Calculated properties

With DFT (r2SCAN), we obtain for intermetallic Sc4MgAg [P4/mmm] a colour CIELAB (L*) of 80, a colour CIELAB (a*) of -4, a colour CIELAB (b*) of 6 and a colour CIELAB (C*) of 7.
With DFT (r2SCAN), we obtain for lanthanum nickel gallium boride (LaNi3GaB) [P6/mmm] a colour CIELAB (L*) of 75, a colour CIELAB (a*) of -3, a colour CIELAB (b*) of 0.00 and a colour CIELAB (C*) of 3.
With DFT (r2SCAN), we obtain for Ca2AgGe2Si [Fmmm] a colour CIELAB (L*) of 73, a colour CIELAB (a*) of -3, a colour CIELAB (b*) of -3 and a colour CIELAB (C*) of 5.
With DFT (r2SCAN), we obtain for Au4In3 [I4/mmm] a colour CIELAB (L*) of 88, a colour CIELAB (a*) of 1, a colour CIELAB (b*) of 0.00 and a colour CIELAB (C*) of 1.